## amorphous SiO2 film surface with an areal OH density of 4.1/nm², reaction O-H* + RuCp2 → O-Ru(C5H5)* + CpH (RuCp2 = bis(cyclopentadienyl)ruthenium) at a full inhibitor layer of acetic acid (bound by AcOH + OH* → C2H3O2* + H2O; 3.4 per nm²), supercell area of 1.45 nm²
ωB97M-V//r²SCAN+rVV10 results
remark: not checked against measurements; one patch of a glass that a learned potential made; the separated products may be too high; the slab has a lower form
reaction energy (from the separated reactants to the separated products): 2.17 eV

## the reaction NHNH* → NHN* + H* on N-terminated ε-TaN(10-11)
harmonic transition-state theory on RPBE//rev-vdW-DF2 results
log10 of the forward rate constant in s⁻¹ (200 °C): 1.2
log10 of the forward rate constant in s⁻¹ (300 °C): 3.3
log10 of the forward rate constant in s⁻¹ (400 °C): 4.8
log10 of the backward rate constant in s⁻¹ (300 °C, per site at unit coverages): 0.0
log10 of the reaction probability per collision from the gas (300 °C): 0.0

## fluorine incorporated in place of oxygen in the amorphous Ga2O3 network, site: O, original coordination: 3 Ga (1.82, 1.91, 1.95 Å), Fermi level: CBM, reference states: ½F2 and ½O2
HISS results
remark: a learned potential made the glass; not checked against measurements; one site in one model; the ion has left its site, so it's more like an interstitial near a neutral vacancy
formation energy (charge -1): 0.46 eV

## Mg at the Σ11 (113)[1-10] symmetric tilt grain boundary of fcc Rh, one solute per 0.84 nm² of boundary area
r²SCAN results
remark: only its sign was checked against measurements
Rice-Wang change in the work of separation per solute atom (negative if embrittling) (solute left where the cleavage finds it): -0.63 eV
change in the work of separation per area (solute left where the cleavage finds it): -0.12 J/m²

## a free-standing (011) film of 8 cation layers cut from polar orthorhombic (Pca21) HfO2, polar axis c, at +1.5% biaxial strain, with 1 × (OH⁻ added on the positive face and H⁺ added on the negative face) per 38 Å² cell
HSE06 on r²SCAN+rVV10 geometries results
remark: not checked against measurements; sensitive to the arrangement of H; the k-mesh can miss a band edge
ionisation energy (polarization's positive face): 7.75 eV
ionisation energy (polarization's negative face): 6.00 eV
electron affinity (polarization's positive face): 3.06 eV
electron affinity (polarization's negative face): 1.31 eV
calculated band gap (counting any surface states): 4.69 eV

## Os–I bond in gas-phase OsI
CCSD(T)//ωB97X-D3(BJ) results
remark: not checked against measurements
bond dissociation energy at 0 K: 2.21 eV

## reaction H2* → 2 H* on Ru(0001) precovered with 1.3 dmpd per nm², 1.59 nm² cell, dmpd: 2,4-dimethylpentadienyl
rev-vdW-DF2 results
remark: this method missed its lab check on clean surfaces' barriers; the clean surface's cell may differ in width
energy of the transition state less that on the clean surface, both relative to the gas: 0.07 eV

## amorphous indium zinc oxide with an atomic In:Zn ratio of 5:1, 60 In atoms, undefected host, quenched structure no. 2
HSE06 on r²SCAN geometries results
remark: such values missed their lab check, which had only other elements; a learned potential made the glass
mean size of the quadrupole coupling C_Q of ¹¹⁵In (over all): 210 MHz
mean size of the quadrupole coupling C_Q of ¹¹⁵In (over the 31 bonded to 5 O): 220 MHz
mean size of the quadrupole coupling C_Q of ¹¹⁵In (over the 28 bonded to 6 O): 202 MHz

## HfO2 with the monoclinic P21/c structure, Pr acceptors on 6.25% of the cation sublattice, O-site vacancies (1.56%) providing charge compensation, zero stress, one Hf30Pr2O63 special quasirandom structure (SQS)
r²SCAN+rVV10 results
mean static permittivity (at fixed strain): 17.8
lowest principal static permittivity (at fixed strain): 14.9
middle principal static permittivity (at fixed strain): 18.6
highest principal static permittivity (at fixed strain): 20.0

## low-density amorphous InGaZnO4 (4.75 g/cm³), Zn atom (bonded to 4 O at 1.92 to 2.10 Å), undefected host, quenched structure no. 3
r²SCAN with semicore states results
remark: such values missed their lab check; a learned potential made the glass
quadrupole coupling C_Q of ⁶⁷Zn: 21.8 MHz

## first transition state of the Si-N bond-breaking wet-etch reaction between aqueous HF and Si(NH2)F2-NH2 (SiN_x cluster model), 3 further explicit waters, etchant at 1 mol/L, associative path; at this point: Si-O forms and H transfer
B3LYP-D4/C-PCM results
Si-N distance (bond to the leaving group): 1.688 Å
magnitude of the imaginary frequency: 39 cm-1
Si-O distance (forming bond): 3.094 Å
angle between the forming bond and the bond to the leaving group: 70 degrees

## one Ni atom on substrate-free monolayer 1H-MoTe2 with one vacant Mo site, adatom at its binding site
r²SCAN+rVV10 results
remark: this method missed its lab check
distance from the sheet's mid-plane: 0.20 Å